Relaxed structures from a DFT study of the reaction H(g) + SiH2Cl* → SiH2* + HCl(g) (abstraction by a radical) at a surface Si atom on otherwise H-covered 3C-SiC(001)-2×1

They can include metastable forms and reference structures, such as a clean host or a free molecule. Learned potentials proposed many of the starting structures, and made any amorphous part.

A slab (C48ClH33Si65), relaxed in r2SCAN+rVV10 with the first 48 atoms held:
147
Lattice="12.311 0 0 0 12.311 0 0 0 27.5" pbc="T T F"
H 1.539 1.739 6
H 4.617 1.739 6
H 7.694 1.739 6
H 10.772 1.739 6
H 1.539 4.416 6
H 4.617 4.416 6
H 7.694 4.416 6
H 10.772 4.416 6
H 1.539 7.895 6
H 4.617 7.895 6
H 7.694 7.895 6
H 10.772 7.895 6
H 1.539 10.572 6
H 4.617 10.572 6
H 7.694 10.572 6
H 10.772 10.572 6
Si 1.539 1.21 7.393
Si 4.617 1.21 7.393
Si 7.694 1.21 7.393
Si 10.772 1.21 7.393
Si 1.539 4.946 7.393
Si 4.617 4.946 7.393
Si 7.694 4.946 7.393
Si 10.772 4.946 7.393
Si 1.539 7.365 7.393
Si 4.617 7.365 7.393
Si 7.694 7.365 7.393
Si 10.772 7.365 7.393
Si 1.539 11.101 7.393
Si 4.617 11.101 7.393
Si 7.694 11.101 7.393
Si 10.772 11.101 7.393
C 0 1.539 8.399
C 3.078 1.539 8.399
C 6.156 1.539 8.399
C 9.233 1.539 8.399
C 0 4.617 8.399
C 3.078 4.617 8.399
C 6.156 4.617 8.399
C 9.233 4.617 8.399
C 0 7.694 8.399
C 3.078 7.694 8.399
C 6.156 7.694 8.399
C 9.233 7.694 8.399
C 0 10.772 8.399
C 3.078 10.772 8.399
C 6.156 10.772 8.399
C 9.233 10.772 8.399
Si 3.09 0 9.526
Si 6.144 0 9.526
Si 9.247 0 9.526
Si 12.299 0 9.526
Si 3.09 3.078 9.457
Si 6.145 3.078 9.457
Si 9.244 3.078 9.457
Si 12.299 3.077 9.456
Si 3.09 6.155 9.527
Si 6.143 6.156 9.527
Si 9.244 6.156 9.528
Si 12.298 6.155 9.526
Si 3.09 9.233 9.457
Si 6.144 9.233 9.457
Si 9.244 9.233 9.457
Si 12.299 9.234 9.456
C 1.538 3.077 10.533
C 7.693 3.08 10.535
C 1.538 9.234 10.533
C 7.693 9.232 10.535
C 1.54 0 10.575
C 4.617 0 10.626
C 7.696 0 10.573
C 10.773 0 10.627
C 4.618 3.078 10.587
C 10.773 3.078 10.586
C 1.538 6.155 10.574
C 4.617 6.156 10.63
C 7.691 6.156 10.579
C 10.772 6.155 10.628
C 4.618 9.233 10.587
C 10.772 9.234 10.586
Si 1.539 1.552 11.623
Si 7.697 1.551 11.621
Si 1.536 4.602 11.62
Si 7.691 4.605 11.629
Si 1.536 7.709 11.62
Si 7.691 7.706 11.629
Si 1.539 10.76 11.623
Si 7.696 10.76 11.621
Si 4.618 1.551 11.716
Si 10.773 1.551 11.717
Si 4.618 4.603 11.719
Si 10.77 4.603 11.717
Si 4.618 7.708 11.719
Si 10.771 7.708 11.716
Si 4.618 10.76 11.716
Si 10.773 10.76 11.717
C 0.021 1.545 12.759
C 3.059 1.545 12.759
C 6.178 1.542 12.754
C 9.214 1.545 12.758
C 0.019 4.61 12.76
C 3.056 4.608 12.754
C 6.171 4.608 12.773
C 9.212 4.608 12.757
C 0.019 7.701 12.76
C 3.056 7.703 12.754
C 6.171 7.702 12.773
C 9.212 7.703 12.757
C 0.021 10.766 12.759
C 3.059 10.766 12.759
C 6.178 10.769 12.754
C 9.214 10.766 12.758
Si 0.349 0 13.79
Si 2.73 0 13.789
Si 6.506 0 13.787
Si 8.887 0 13.789
Si 0.348 3.077 13.806
Si 2.73 3.077 13.804
Si 6.508 3.067 13.804
Si 8.888 3.077 13.806
Si 0.345 6.156 13.788
Si 2.725 6.156 13.767
Si 6.499 6.156 13.823
Si 8.893 6.156 13.785
Si 0.348 9.234 13.806
Si 2.73 9.234 13.804
Si 6.508 9.244 13.804
Si 8.888 9.234 13.806
H 3.441 0.001 15.093
H 5.792 0 15.089
H 9.597 -0.001 15.093
H 11.95 0.001 15.094
H 5.794 3.042 15.104
H 3.452 3.082 15.102
H 9.606 3.078 15.105
H 11.945 3.077 15.108
H 3.438 6.156 15.073
H 9.622 6.157 15.075
H 11.962 6.156 15.101
H 3.452 9.228 15.102
H 9.605 9.233 15.105
H 11.944 9.233 15.107
H 5.793 9.268 15.104
Si 5.689 6.152 16.053
H 4.915 4.944 16.413
H 4.922 7.363 16.42
Cl 7.371 6.144 17.273

A slab (C48ClH34Si65, net moment 1 μB), relaxed in r2SCAN+rVV10 with the first 48 atoms held:
148
Lattice="12.311 0 0 0 12.311 0 0 0 27.5" pbc="T T F"
H 1.539 1.739 6
H 4.617 1.739 6
H 7.694 1.739 6
H 10.772 1.739 6
H 1.539 4.416 6
H 4.617 4.416 6
H 7.694 4.416 6
H 10.772 4.416 6
H 1.539 7.895 6
H 4.617 7.895 6
H 7.694 7.895 6
H 10.772 7.895 6
H 1.539 10.572 6
H 4.617 10.572 6
H 7.694 10.572 6
H 10.772 10.572 6
Si 1.539 1.21 7.393
Si 4.617 1.21 7.393
Si 7.694 1.21 7.393
Si 10.772 1.21 7.393
Si 1.539 4.946 7.393
Si 4.617 4.946 7.393
Si 7.694 4.946 7.393
Si 10.772 4.946 7.393
Si 1.539 7.365 7.393
Si 4.617 7.365 7.393
Si 7.694 7.365 7.393
Si 10.772 7.365 7.393
Si 1.539 11.101 7.393
Si 4.617 11.101 7.393
Si 7.694 11.101 7.393
Si 10.772 11.101 7.393
C 0 1.539 8.399
C 3.078 1.539 8.399
C 6.156 1.539 8.399
C 9.233 1.539 8.399
C 0 4.617 8.399
C 3.078 4.617 8.399
C 6.156 4.617 8.399
C 9.233 4.617 8.399
C 0 7.694 8.399
C 3.078 7.694 8.399
C 6.156 7.694 8.399
C 9.233 7.694 8.399
C 0 10.772 8.399
C 3.078 10.772 8.399
C 6.156 10.772 8.399
C 9.233 10.772 8.399
Si 3.09 0 9.526
Si 6.144 0 9.526
Si 9.247 0 9.526
Si 12.299 0 9.526
Si 3.09 3.078 9.456
Si 6.144 3.078 9.457
Si 9.243 3.078 9.458
Si 12.298 3.077 9.455
Si 3.09 6.155 9.527
Si 6.143 6.156 9.527
Si 9.244 6.155 9.528
Si 12.298 6.156 9.526
Si 3.09 9.233 9.457
Si 6.145 9.233 9.457
Si 9.245 9.233 9.457
Si 12.299 9.233 9.456
C 1.537 3.076 10.531
C 7.692 3.081 10.536
C 1.54 9.233 10.534
C 7.694 9.233 10.534
C 1.54 -0.001 10.575
C 4.617 0 10.626
C 7.696 0.001 10.573
C 10.773 0 10.627
C 4.618 3.078 10.587
C 10.772 3.077 10.586
C 1.538 6.155 10.574
C 4.617 6.156 10.63
C 7.692 6.156 10.578
C 10.772 6.155 10.628
C 4.618 9.233 10.587
C 10.773 9.234 10.586
Si 1.539 1.551 11.623
Si 7.696 1.552 11.621
Si 1.534 4.601 11.618
Si 7.689 4.607 11.63
Si 1.538 7.707 11.622
Si 7.694 7.708 11.627
Si 1.54 10.759 11.623
Si 7.697 10.761 11.621
Si 4.618 1.551 11.716
Si 10.773 1.551 11.717
Si 4.616 4.603 11.718
Si 10.769 4.603 11.716
Si 4.619 7.708 11.719
Si 10.772 7.708 11.717
Si 4.618 10.761 11.716
Si 10.773 10.76 11.717
C 3.053 4.605 12.749
C 0.021 1.544 12.759
C 3.059 1.544 12.759
C 6.178 1.544 12.755
C 9.214 1.546 12.758
C 0.018 4.609 12.759
C 6.168 4.612 12.777
C 9.21 4.609 12.756
C 0.02 7.7 12.76
C 3.059 7.7 12.759
C 6.175 7.707 12.768
C 9.213 7.704 12.758
C 0.021 10.765 12.759
C 3.059 10.764 12.759
C 6.178 10.771 12.754
C 9.215 10.767 12.758
Si 0.349 -0.001 13.789
Si 2.731 -0.001 13.789
Si 6.506 0.001 13.787
Si 8.887 0 13.789
Si 0.348 3.076 13.806
Si 2.729 3.077 13.802
Si 6.505 3.069 13.807
Si 8.886 3.078 13.805
Si 2.725 6.147 13.768
Si 0.344 6.154 13.788
Si 6.5 6.163 13.821
Si 8.893 6.155 13.785
Si 0.349 9.233 13.806
Si 2.73 9.233 13.806
Si 6.51 9.246 13.802
Si 8.888 9.235 13.807
H 3.441 -0.001 15.093
H 5.792 0.001 15.09
H 9.598 0.001 15.093
H 11.95 0 15.094
H 5.791 3.042 15.106
H 3.452 3.088 15.1
H 9.607 3.08 15.103
H 11.945 3.076 15.107
H 3.436 6.114 15.074
H 9.622 6.149 15.075
H 11.961 6.154 15.1
H 3.45 9.236 15.104
H 9.607 9.236 15.106
H 11.945 9.233 15.107
H 5.794 9.266 15.102
Si 5.704 6.275 16.053
H 4.784 7.398 16.332
H 5.103 5.009 16.531
Cl 7.38 6.632 17.228
H 7.807 2.993 20.229

A slab (C48H33Si65, net moment 1 μB), relaxed in r2SCAN+rVV10 with the first 48 atoms held:
146
Lattice="12.311 0 0 0 12.311 0 0 0 27.5" pbc="T T F"
H 1.539 1.739 6
H 4.617 1.739 6
H 7.694 1.739 6
H 10.772 1.739 6
H 1.539 4.416 6
H 4.617 4.416 6
H 7.694 4.416 6
H 10.772 4.416 6
H 1.539 7.895 6
H 4.617 7.895 6
H 7.694 7.895 6
H 10.772 7.895 6
H 1.539 10.572 6
H 4.617 10.572 6
H 7.694 10.572 6
H 10.772 10.572 6
Si 1.539 1.21 7.393
Si 4.617 1.21 7.393
Si 7.694 1.21 7.393
Si 10.772 1.21 7.393
Si 1.539 4.946 7.393
Si 4.617 4.946 7.393
Si 7.694 4.946 7.393
Si 10.772 4.946 7.393
Si 1.539 7.365 7.393
Si 4.617 7.365 7.393
Si 7.694 7.365 7.393
Si 10.772 7.365 7.393
Si 1.539 11.101 7.393
Si 4.617 11.101 7.393
Si 7.694 11.101 7.393
Si 10.772 11.101 7.393
C 0 1.539 8.399
C 3.078 1.539 8.399
C 6.156 1.539 8.399
C 9.233 1.539 8.399
C 0 4.617 8.399
C 3.078 4.617 8.399
C 6.156 4.617 8.399
C 9.233 4.617 8.399
C 0 7.694 8.399
C 3.078 7.694 8.399
C 6.156 7.694 8.399
C 9.233 7.694 8.399
C 0 10.772 8.399
C 3.078 10.772 8.399
C 6.156 10.772 8.399
C 9.233 10.772 8.399
Si 3.09 0 9.526
Si 6.144 0 9.526
Si 9.247 0 9.525
Si 12.3 0 9.526
Si 3.09 3.078 9.457
Si 6.144 3.078 9.457
Si 9.244 3.078 9.457
Si 12.299 3.077 9.455
Si 3.09 6.156 9.528
Si 6.143 6.156 9.528
Si 9.244 6.156 9.528
Si 12.298 6.156 9.526
Si 3.09 9.233 9.457
Si 6.144 9.233 9.457
Si 9.244 9.233 9.456
Si 12.3 9.234 9.456
C 1.538 3.077 10.533
C 7.693 3.08 10.535
C 1.539 9.233 10.534
C 7.694 9.232 10.534
C 1.54 0 10.575
C 4.616 0 10.627
C 7.696 0 10.572
C 10.773 0 10.627
C 4.617 3.079 10.588
C 10.772 3.076 10.584
C 1.538 6.155 10.575
C 4.617 6.156 10.631
C 7.692 6.156 10.579
C 10.771 6.155 10.627
C 4.617 9.232 10.588
C 10.773 9.234 10.584
Si 1.54 1.552 11.623
Si 7.696 1.551 11.62
Si 1.536 4.602 11.621
Si 7.691 4.605 11.63
Si 1.538 7.707 11.622
Si 7.693 7.707 11.629
Si 1.54 10.759 11.623
Si 7.697 10.76 11.62
Si 4.617 1.551 11.716
Si 10.773 1.551 11.716
Si 4.615 4.604 11.722
Si 10.771 4.602 11.714
Si 4.617 7.707 11.723
Si 10.771 7.709 11.714
Si 4.618 10.76 11.716
Si 10.773 10.76 11.716
C 0.02 1.545 12.759
C 3.059 1.546 12.76
C 6.178 1.542 12.753
C 9.214 1.545 12.757
C 0.017 4.607 12.756
C 3.054 4.608 12.757
C 6.171 4.608 12.774
C 9.215 4.606 12.756
C 0.018 7.703 12.757
C 3.056 7.7 12.761
C 6.174 7.706 12.771
C 9.215 7.705 12.756
C 0.021 10.766 12.759
C 3.059 10.765 12.76
C 6.178 10.77 12.753
C 9.215 10.767 12.757
Si 0.349 0 13.789
Si 2.73 0 13.789
Si 6.505 0.001 13.785
Si 8.887 0 13.787
Si 0.347 3.077 13.804
Si 2.729 3.078 13.806
Si 6.505 3.067 13.804
Si 8.887 3.076 13.804
Si 0.338 6.155 13.782
Si 2.714 6.152 13.778
Si 6.5 6.159 13.822
Si 8.885 6.155 13.777
Si 0.347 9.234 13.805
Si 2.729 9.233 13.807
Si 6.507 9.246 13.803
Si 8.887 9.236 13.804
H 3.439 0 15.095
H 5.792 0 15.088
H 9.595 0 15.093
H 11.951 0 15.094
H 5.789 3.036 15.102
H 3.449 3.084 15.105
H 9.603 3.076 15.105
H 11.941 3.079 15.105
H 3.407 6.141 15.095
H 9.584 6.155 15.088
H 11.945 6.155 15.09
H 3.448 9.231 15.106
H 9.603 9.236 15.105
H 11.942 9.233 15.105
H 5.79 9.274 15.101
Si 5.763 6.207 16.042
H 4.96 7.377 16.474
H 5.164 4.95 16.558
